Calculated properties

a Si(310) slab (Fd-3m, no. 227) (18.1 Å slab, relaxed in the 1×1 cell, a cut that shares one atomic plane's atoms between the two sides) was studied in r²SCAN (remark: may be a surface state), where its E_vac − E_HOMO equals 5.12 eV. Cleavage on the (010) plane of ZrSi2 (Cmcm) (C49 structure, axes c < a < b, a cut that shares one atomic plane's atoms between the two sides, with Si outermost on both sides) was studied in PBEsol on rescaled r2SCAN geometries (remark: not checked against measurements), where its ideal work of separation to form two surfaces relaxed with (1×1) periodicity equals 4.00 J/m². An O atom (bonded to 1 Ga and 3 Zn at 1.84 to 2.24 Å) in amorphous Ga-Zn oxide (Ga:Zn = 1:1) (defect-free, quenched sample 4) was studied in r2SCAN with semicore states (remark: such values missed their lab check; a learned potential made the glass; the sign means little, as η is near 1), where its C_Q(¹⁷O) equals 3.24 MHz. Within PBEsol on r2SCAN geometries, an interstitial Ta in OSG (SiCOH) (a quarter of bridging linkages CH₂) (charge +1, mean over cells) (remark: not checked against measurements; the glass is a bond-switching model; a saddle is unconfirmed; a lower path may be missing) is found to have an E_m for migration 10 Å away from the lowest-energy site of 4.73 eV.